First-principles data

## SrMnSb2 (strontium manganese antimonide) (P4/nmm, tetragonal)
DFT (PBEsol) results
remark: not the ground state; doubtful
spin polarization around the Fermi energy: -11.95 %

## Fe2CaSiP (I4mm, tetragonal), neutral Si-site vacancy, 25-atom cell
r2SCAN+rVV10 results
remark: doubtful
spin polarization around the Fermi energy: -19.44 %
maximum site-projected spin moment: 2.408 μB

## FeNi2O4 (Fd-3m)
DFT (r2SCAN) results
spin polarization around the Fermi energy: 98.34 %
maximum site-projected spin moment: 3.939 μB

## W-Pt-Cu compound WPt9Cu2 (P4/mmm, tetragonal), Co substituting for Cu, 1 in 8
DFT (r2SCAN) results
spin polarization around the Fermi energy: -2.00 %

## MnLaOTe2 (C2/m, monoclinic)
DFT (r2SCAN) results
remark: not the ground state; doubtful: the average over energy may be far from the value at the Fermi level itself, and can even change the other way
spin polarization around the Fermi energy: 70.26 %

## Co-Ni-Cu compound CoNi3Cu2 (Pmn2_1, orthorhombic), (100) surface plane, 3.7 Å film
DFT (r2SCAN) results
remark: doubtful
spin polarization around the Fermi energy: -56.86 %

## Mn-Au-Cu compound MnAu12Cu3 (P4/mmm, tetragonal), neutral Cu-on-Au antisite (site 1 of 5), 32-atom cell
DFT (PBEsol) results
spin polarization around the Fermi energy: -11.39 %
net spin magnetisation per cell: 8.963 μB
maximum site-projected spin moment: 4.132 μB

## Ni2Rh2AsP (P4mm, tetragonal), neutral Rh-on-As antisite, 24-atom cell
DFT (PBEsol) results
spin polarization around the Fermi energy: -5.60 %
net spin magnetisation per cell: 2.232 μB
maximum site-projected spin moment: 0.732 μB

## Hf-Fe-Cu compound Hf2FeCu (P4/mmm, tetragonal), (110) surface plane, 6.6 Å film
hybrid DFT (HSE06) results
spin polarization around the Fermi energy: -11.94 %
maximum site-projected spin moment: 2.196 μB

## HfTiV2Se8 (hafnium titanium vanadium selenide), neutral Hf-on-vanadium antisite in a sheet, 36-atom cell
DFT (r2SCAN) results
remark: doubtful
spin polarization around the Fermi energy: 63.01 %
net spin magnetisation per cell: 6.414 μB
maximum site-projected spin moment: 1.441 μB

## KNaLiNiO2 (I-4m2)
DFT (r2SCAN) results
spin polarization around the Fermi energy: -100 %
maximum site-projected spin moment: 0.771 μB
excess enthalpy over a mechanical mixture of I4/mmm KNa2NiO2 and I4/mmm KLi2NiO2: 35.11 meV/atom

## Gd-Pd-In compound Gd2Pd2In (P4/mbm, tetragonal), (100) surface plane, 3.8 Å film
DFT (r2SCAN) results
spin polarization around the Fermi energy: 10.07 %
maximum site-projected spin moment: 7.140 μB

## KNa2NiO2 (I4/mmm)
DFT (r2SCAN) results
spin polarization around the Fermi energy: -100 %
maximum site-projected spin moment: 0.765 μB

## K2VBr6 (potassium vanadium bromide), film, in (111) orientation,, about 12 Å thick (on the ordered crystal's own axes), with Ag for the outermost K
DFT (r2SCAN) results
spin polarization around the Fermi energy: 97.35 %
maximum site-projected spin moment: 1.221 μB

## NiAl2O4 (nickel aluminum oxide) (I4_1/amd, tetragonal)
DFT (r2SCAN) results
spin polarization around the Fermi energy: -100 %
maximum site-projected spin moment: 1.644 μB

## FeCo7 (P-6m2), (11-20) surface, 3.7 Å film
DFT (LDA) results
spin polarization around the Fermi energy: -83.26 %
maximum site-projected spin moment: 2.847 μB

## Ta-Mn-Fe compound Ta5Mn4Fe (P4/mmm, tetragonal)
HISS results
spin polarization around the Fermi energy: 39.38 %
maximum site-projected spin moment: 2.059 μB

## Mg-Mn-Au compound Mg2MnAu9 (P4/mmm, tetragonal)
DFT (PBEsol) results
spin polarization around the Fermi energy: -20.94 %
maximum site-projected spin moment: 4.179 μB

## YbMn2Ge2 (ytterbium manganese germanide) (I4/mmm, tetragonal), (100) surface plane, 7.8 Å film
DFT (PBEsol) results
spin polarization around the Fermi energy: -32.80 %
maximum site-projected spin moment: 2.718 μB

## Y6VO12 (yttrium vanadium oxide) (R-3, rhombohedral), neutral Li interstitial, 38-atom cell
DFT (r2SCAN) results
spin polarization around the Fermi energy: -19.62 %
maximum site-projected spin moment: 0.112 μB

## Nb-Co-Cu compound Nb2Co3Cu (R-3m, rhombohedral), neutral Co-site vacancy, 24-atom cell
DFT (r2SCAN) results
spin polarization around the Fermi energy: 1.55 %
maximum site-projected spin moment: 1.665 μB

## corundum-type V2O3 (R-3c, rhombohedral), H substituting for O, 16.7% H
rSCAN results
spin polarization around the Fermi energy: 96.79 %
net spin magnetisation per cell: 9 μB
maximum site-projected spin moment: 2.145 μB

## Ba8V7O22 (R-3m), Ti substituting for V (site 4 of 4), 1 in 7
DFT (r2SCAN) results
spin polarization around the Fermi energy: 96.82 %
net spin magnetisation per cell: 6 μB
maximum site-projected spin moment: 1.781 μB

## MnZnSnO4 (manganese zinc tin oxide) (Imma, orthorhombic), Pb substituting for Sn, 1 in 4
DFT (PBEsol) results
remark: doubtful: the cell may not be fully relaxed
spin polarization around the Fermi energy: 2.65 %
net spin magnetisation per cell: 0.159 μB
maximum site-projected spin moment: 3.697 μB

## V-Al compound VAl5 (P6_322, hexagonal), (10-10) surface plane, 4.2 Å film
DFT (PBEsol) results
remark: doubtful
spin polarization around the Fermi energy: 6.28 %

## Cs2KVCl6 (Fm-3m)
OFR2 results
spin polarization around the Fermi energy: 100 %
maximum site-projected spin moment: 1.844 μB

## CaZrMn4Si4 (calcium zirconium manganese silicide) (P4/mmm, tetragonal)
DFT (PBEsol) results
remark: doubtful: the average over energy may be far from the value at the Fermi level itself, and can even change the other way
spin polarization around the Fermi energy: 3.52 %

## Co2AlGe (P4/mmm), In substituting for Ge, 1 in 8
DFT (PBEsol) results
spin polarization around the Fermi energy: 8.80 %
net spin magnetisation per cell: 8.498 μB
maximum site-projected spin moment: 0.611 μB

## antifluorite OsK2Br6, S substituting for Br, 16.7% S
WC results
remark: doubtful: a missing or small moment may come from starting with too little spin, or none
spin polarization around the Fermi energy: 32.48 %
net spin magnetisation per cell: 1.014 μB
maximum site-projected spin moment: 0.433 μB

## LaMnFeSi2 (I-4m2)
DFT (r2SCAN) results
spin polarization around the Fermi energy: -33.10 %
maximum site-projected spin moment: 3.437 μB

## Fe2Co (P-6m2), Ni substituting for Co, 25% Ni
DFT (r2SCAN) results
spin polarization around the Fermi energy: -72.13 %
maximum site-projected spin moment: 2.642 μB

## Bi2Eu3S4F4 (I4/mmm, tetragonal), two-dimensional structure, 1 layer
r2SCAN+D3(BJ) results
spin polarization around the Fermi energy: 90.17 %
maximum site-projected spin moment: 6.718 μB